According to HSE, AuZrGe (space group P$\bar{6}$m2, hexagonal) has an E$_{form}$ of -0.56 eV atom⁻¹.
According to HSE, AuScMg$_{2}$ (space group P4mm, tetragonal) (remark: doubtful: it includes the strain energy of another functional's geometry) has an E$_{form}$ of -0.41 eV atom⁻¹.
According to HSE, YCaPS (space group R3m, rhombohedral) (remark: doubtful: it includes the strain energy of another functional's geometry) has an E$_{form}$ of -1.99 eV atom⁻¹.
At the TPSS level, copper germanium telluride (space group Imm2, orthorhombic) (remark: doubtful: it includes the strain energy of another functional's geometry) shows an E$_{form}$ of -0.02 eV atom⁻¹. As measured, Cu2GeTe3 (phase not stated) has a formation enthalpy of -92 kJ/mol (298 K, EMF).
At the GGA-PBEsol level, AlNi$_{4}$Sc (space group Cmmm, orthorhombic) shows an E$_{form}$ of -0.50 eV atom⁻¹.
According to rev-vdW-DF2, ZnRuTi$_{2}$ (space group P4/mmm, tetragonal) has an E$_{form}$ of -0.46 eV atom⁻¹.
At the MACE-MPA-0 (machine-learned potential) level, Cd2CuInSe4 (space group Cm) shows an E$_{form}$ of -0.51 eV atom⁻¹.
According to HSE, Ag$_{3}$Ti (space group P6$_{3}$/mmc, hexagonal) (remark: doubtful) has an E$_{form}$ of 0.16 eV atom⁻¹.
At the r²SCAN level, PdCoB$_{2}$ (space group Amm2, orthorhombic) shows an E$_{form}$ of -0.03 eV atom⁻¹.
At the LDA level, TaAu$_{3}$S$_{4}$ (space group P$\bar{4}$3m, cubic) shows an E$_{form}$ of -0.41 eV atom⁻¹.
According to SevenNet-l3i5 (machine-learned potential), MgSr$_{2}$BaSi$_{2}$O$_{8}$ (space group P$\bar{3}$m1, trigonal) has an E$_{form}$ of -2.98 eV atom⁻¹.
According to AM05, Hf2P2Se (space group P-3m1) (remark: doubtful: it includes the strain energy of another functional's geometry) has an E$_{form}$ of -0.76 eV atom⁻¹.
At the PBEsol+SOC level, AcNaTe$_{2}$ (space group P6$_{3}$/mmc, hexagonal) (remark: doubtful: it includes the strain energy of another functional's geometry) shows an E$_{form}$ of -1.30 eV atom⁻¹.
According to HSE, SrPdZnGa (space group R3m) (remark: doubtful: it includes the strain energy of another functional's geometry) has an E$_{form}$ of -0.59 eV atom⁻¹.
According to LDA, ZnCa$_{3}$N$_{2}$O (space group P4/mmm, tetragonal) has an E$_{form}$ of -1.83 eV atom⁻¹.
At the r²SCAN level, Ga$_{2}$S$_{2}$Te (space group Cc, monoclinic) shows an E$_{form}$ of -0.66 eV atom⁻¹.
At the LDA level, Al$_{5}$NiY$_{3}$ (space group P$\bar{6}$2m, hexagonal) shows an E$_{form}$ of -0.60 eV atom⁻¹.
According to r²SCAN, ZrTiMoCu (space group F-43m) has an E$_{form}$ of -0.06 eV atom⁻¹.
According to HSE, RhLaP (space group I4$_{1}$md, tetragonal) has an E$_{form}$ of -1.47 eV atom⁻¹.
According to MS-PBEl, WRb$_{2}$OCl$_{5}$ (space group I4mm, tetragonal) (remark: doubtful: it includes the strain energy of another functional's geometry) has an E$_{form}$ of -1.52 eV atom⁻¹.
At the GGA-PBEsol level, TiLaO (space group P4/nmm, tetragonal) shows an E$_{form}$ of -1.87 eV atom⁻¹.
At the HSE level, ordered Hf$_{0.75}$Ti$_{0.25}$N (space group Pmmm, orthorhombic) shows an E$_{form}$ of -1.76 eV atom⁻¹.
According to r²SCAN, Al$_{4}$CuIr$_{3}$ (space group P4/mmm, tetragonal) has an E$_{form}$ of -0.83 eV atom⁻¹.
At the PBEsol+D3(BJ) level, silver aluminum disulfide (space group P4$_{2}$/m, tetragonal) (remark: doubtful: it relaxed to a cell whose proportions differ from the given one's by over 8%) shows an E$_{form}$ of -0.65 eV atom⁻¹.
According to PET-OMat-S (machine-learned potential), TiW$_{2}$Ta$_{3}$ (space group P4/mmm, tetragonal) has an E$_{form}$ of -0.03 eV atom⁻¹.
At the r²SCAN level, Ba2Fe2OSe2F2 (space group I4/mmm) shows an E$_{form}$ of -2.30 eV atom⁻¹.
According to r²SCAN+rVV10+SOC, ScSeCl (space group Pmmn, orthorhombic) has an E$_{form}$ of -2.21 eV atom⁻¹.
According to TPSS, PtCoGeSi (space group Pmc2$_{1}$, orthorhombic) (remark: doubtful: it includes the strain energy of another functional's geometry) has an E$_{form}$ of -0.49 eV atom⁻¹.
According to r²SCAN+rVV10, MgPb2SnTe4 (space group P2/m) has an E$_{form}$ of -0.55 eV atom⁻¹.
According to r²SCAN, Li2PdAl (space group F-43m) has an E$_{form}$ of -0.51 eV atom⁻¹.
According to SCAN, LiHfRhSn (space group F-43m) has an E$_{form}$ of -0.88 eV atom⁻¹.
At the r²SCAN level, AlCuHf (space group P$\bar{6}$m2, hexagonal) shows an E$_{form}$ of -0.38 eV atom⁻¹.